First-principles data

- (11$\bar{2}$0) SrMg$_{2}$As$_{2}$ surface in P$\bar{3}$m1, trigonal, slab thickness = 4.4 Å: PBEsol electron affinity 3.0 eV
- (100) In$_{2}$AlNAs$_{2}$ surface in I$\bar{4}$m2, tetragonal, slab thickness = 5.9 Å: optPBE-vdW electron affinity 4.8 eV
- (11$\bar{2}$0) SrMgSe$_{2}$ surface in R$\bar{3}$m, rhombohedral, slab thickness = 10.3 Å: PBEsol+D3 electron affinity 2.5 eV
- (11$\bar{2}$0) SrZrPI surface in R3m, rhombohedral, slab thickness = 4.0 Å: HSE06 (remark: doubtful: this k-mesh is coarse for a metal) electron affinity 2.5 eV
- (110) Sc$_{3}$In$_{2}$Te$_{6}$ surface in C2/m, monoclinic, slab thickness = 11.9 Å: HSE06 electron affinity 4.6 eV
- In2HfO5 in Cmcm, (001) surface, 10.7 Å film: PBEsol electron affinity 4.1 eV
- (010) WSnS$_{3}$Te surface in Imm2, orthorhombic, slab thickness = 8.7 Å: PBEsol electron affinity 4.5 eV
- (110) InAlBP$_{3}$ surface in Pmn2$_{1}$, orthorhombic, slab thickness = 10.5 Å: HISS electron affinity 4.1 eV
- Al5NAs4 in Cm, (010) surface, 5.8 Å film: vdW-DF3-opt2 electron affinity 4.9 eV
- AgCl, (001) slab, thickness ~8 Å, Na replacing the outermost Ag atoms: LDA electron affinity 2.3 eV
- Hf$_{2}$ZrS$_{4}$Se$_{2}$ in Cm, monoclinic, two-dimensional (2D) nanosheet, 2-layer stack: LDA electron affinity 5.5 eV
- Hf$_{2}$Zr$_{3}$S$_{7}$Se$_{3}$, Sn substituting for Hf (Sn$_{\mathrm{Hf}}$) (next to 2 S and 4 Se) in a sheet, 1 in every 4 substituted: HSE12s electron affinity 5.4 eV
- (11$\bar{2}$0) MgCd$_{4}$S$_{3}$Se$_{2}$ surface in R3m, rhombohedral, slab thickness = 6.3 Å: PBEsol electron affinity 4.0 eV
- Ge$_{2}$O$_{3}$, S substituting for O (S$_{\mathrm{O}}$) in a sheet, 1 in every 18 substituted: HSE06 (remark: doubtful) electron affinity 1.9 eV
- (11$\bar{2}$0) In$_{5}$NP$_{3}$As surface in R3m, rhombohedral, slab thickness = 8.1 Å: TM electron affinity 4.3 eV
- RbNaCdO2, (001) film, about 7 Å thick (on the ordered crystal's own axes), with K for the outermost Rb: r²SCAN electron affinity 2.3 eV
- La$_{2}$SnI$_{2}$ in P$\bar{3}$m1, trigonal, two-dimensional (2D) nanosheet, 2-layer stack: r2SCAN+D3(BJ) electron affinity 4.2 eV
- Pb5SSe2Te2 in I4mm, (010) surface, 9.3 Å film: GAM electron affinity 3.5 eV
- Mg2ZnS2Se in Cmc21, (110) surface, 12.0 Å film: r2SCAN+D3(BJ)-ATM+SOC electron affinity 3.2 eV
- ZnTa2O6 in P42/mnm, (001) surface, 13.7 Å film: HSE06 electron affinity 4.2 eV
- (010) PbCd$_{2}$Se$_{3}$ surface in C2/c, monoclinic, slab thickness = 6.2 Å: PBEsol electron affinity 4.1 eV
- (101) Cs$_{2}$TeI$_{4}$ surface in I4/mmm, tetragonal, slab thickness = 6.4 Å: PBEsol electron affinity 3.3 eV
- (11$\bar{2}$0) SrRh$_{2}$O$_{6}$ surface in P$\bar{3}$1m, trigonal, slab thickness = 7.8 Å: PBEsol (remark: doubtful) electron affinity 5.7 eV
- (11$\bar{2}$0) KLiTlSb surface in R3m, rhombohedral, slab thickness = 9.4 Å: HSE06 electron affinity 2.7 eV